SnCu3 in P6_3/mmc, substitutional aluminum impurity at the tin site (AlSn), 1 in every 6 substituted by PBE+D3(BJ) → mean density of states in a window of roughly ±0.4 eV centred on EF 0.271 states/eV per atom
Nb6AsP5 in Imm2 by GGA-PBEsol → a 3.330 Å, lattice constant b 10.05 Å, unit cell dimension c 11.33 Å, D_calc 6.892 g/cm³, average nearest-neighbor distance ⟨dNN⟩ 2.524 Å, closest atom–atom distance 2.514 Å
Rb2S, (111) film, about 9 Å thick, with Cs for the outermost Rb by HSE06@PBE → electron affinity (EA) 0.84 eV
IrTiO4(010) slab in Cmmm, slab thickness = 9.7 Å by GGA-PBEsol → E_surf 1.02 J m⁻²
alpha-NaS, substitutional bromine impurity at the sulfur site (BrS) (site 2 of 2), 5.56% Br doping by revPBE+D3(BJ) (remark: doubtful) → total magnetization of the cell 0.227 μB, maximum site-projected spin moment 0.042 μB
Sr2KAsI2(11-20) slab in P-6m2, slab thickness = 9.0 Å by GGA-PBEsol → average nearest-neighbor distance ⟨dNN⟩ 3.155 Å, slab thickness between the outermost nuclei 7.035 Å, closest atom–atom distance 2.936 Å
Al3Ru2, film with its surfaces parallel to the (001) planes, roughly 7 Å in thickness, outermost Al sites occupied by Cu by r²SCAN → work function φ 4.74 eV
MgLi2(100) slab in Cmcm, slab thickness = 7.3 Å by GGA-PBE → work function φ 3.33 eV
PtS2 in P-3m1, 2D sheet, 4-layer-thick film by GGA-PBEsol → mh* (harmonic average over directions) 4.371 m_e
BeGeAs2(11-20) slab in R3m, slab thickness = 7.6 Å by rev-vdW-DF2 → calculated band gap 0.21 eV
Al3NO3 in R-3m by GGA-PBE → a 5.669 Å, unit cell dimension c 14.09 Å
BeZnS2 in R3m by GGA-PBEsol → a 3.606 Å, unit cell dimension c 17.76 Å, D_calc 3.451 g/cm³, average nearest-neighbor distance ⟨dNN⟩ 2.151 Å, closest atom–atom distance 2.079 Å